First-principles data

OZn, Cu on the Zn site next to Ga on the Zn site (Cu_Zn–Ga_Zn), charge +1, spin 1/2, about C1 symmetry, nucleus: Zn with 4 O at 1.96 to 1.99 Å, 3.17 Å from the atom with the most spin by HSE06 (remark: the isotropic part lacks core polarization) -> smallest-magnitude principal value of the ⁶⁷Zn hyperfine tensor -1.29 MHz, middle ⁶⁷Zn A-tensor principal value (ordered by magnitude) -1.46 MHz, largest-magnitude principal value of the ⁶⁷Zn hyperfine tensor -1.98 MHz
alpha-Al2O3 [R-3c], Zn on Al's site next to a vacancy of O, charge 0, spin 1/2, about C1 symmetry, nucleus: Zn with 4 O at 1.96 to 2.17 Å, part of the defect and with the most spin by HSE06 (remark: the isotropic part lacks core polarization) -> smallest-magnitude principal value of the ⁶⁷Zn hyperfine tensor 207 MHz, middle ⁶⁷Zn A-tensor principal value (ordered by magnitude) 207 MHz, largest-magnitude principal value of the ⁶⁷Zn hyperfine tensor 240 MHz
bixbyite In2O3 [Ia-3, No. 206], Zn on the In site next to Zn on the In site (Zn_In–Zn_In), charge -1, spin 1/2, on the In site with 6 O at a mean 2.18 Å and the In site with 6 O at a mean 2.19 Å, about C1 symmetry, nucleus: Zn with 5 O at 2.05 to 2.16 Å, part of the defect, 2.58 Å from the atom with the most spin by HSE06 (remark: this charge is never the stable one; the isotropic part lacks core polarization) -> smallest-magnitude principal value of the ⁶⁷Zn hyperfine tensor -11.9 MHz, middle ⁶⁷Zn A-tensor principal value (ordered by magnitude) -15.4 MHz, largest-magnitude principal value of the ⁶⁷Zn hyperfine tensor -15.9 MHz
monoclinic Ga2O3, S on the O site next to Zn on the Ga site (S_O–Zn_Ga), charge 0, spin 1/2, on the Ga site with 4 O at a mean 1.84 Å and the O site with 3 Ga at a mean 1.91 Å, about Cs symmetry, nucleus: Zn with 3 O at 1.87 to 1.89 Å and 1 S at 2.31 Å, part of the defect, 2.31 Å from the atom with the most spin by HSE06 (remark: this charge is never the stable one; the isotropic part lacks core polarization) -> smallest-magnitude principal value of the ⁶⁷Zn hyperfine tensor -10.3 MHz, middle ⁶⁷Zn A-tensor principal value (ordered by magnitude) -17.9 MHz, largest-magnitude principal value of the ⁶⁷Zn hyperfine tensor -20.0 MHz
GaN, Be on the Ga site next to Zn on the Ga site (Be_Ga–Zn_Ga), charge -1, spin 1/2, about C1 symmetry, nucleus: Zn with 4 N at 1.97 to 2.30 Å, part of the defect, 2.3 Å from the atom with the most spin by HSE06 (remark: the isotropic part lacks core polarization) -> smallest-magnitude principal value of the ⁶⁷Zn hyperfine tensor -30.9 MHz, middle ⁶⁷Zn A-tensor principal value (ordered by magnitude) -51.2 MHz, largest-magnitude principal value of the ⁶⁷Zn hyperfine tensor -51.7 MHz
AsGa, Ga-on-As antisite defect next to Zn on the Ga site (Ga_As–Zn_Ga), charge 0, spin 1/2, about Cs symmetry, nucleus: Zn with 3 As at 2.39 to 2.40 Å, part of the defect, 3.13 Å from the atom with the most spin by HSE06 (remark: probably depends on the cell's size; the isotropic part lacks core polarization) -> smallest-magnitude principal value of the ⁶⁷Zn hyperfine tensor -2.13 MHz, middle ⁶⁷Zn A-tensor principal value (ordered by magnitude) -2.64 MHz, largest-magnitude principal value of the ⁶⁷Zn hyperfine tensor -3.26 MHz
zinc-blende GeSi [F-43m, No. 216], Zn in an interstitial position (Zn_i), an ordered alloy, charge +1, spin 1/2, about Td symmetry, nucleus: Zn with 4 Si at 2.50 Å and 6 Ge at 2.83 Å, part of the defect and with the most spin by HSE06 (remark: the isotropic part lacks core polarization) -> smallest-magnitude principal value of the ⁶⁷Zn hyperfine tensor 798 MHz, middle ⁶⁷Zn A-tensor principal value (ordered by magnitude) 798 MHz, largest-magnitude principal value of the ⁶⁷Zn hyperfine tensor 798 MHz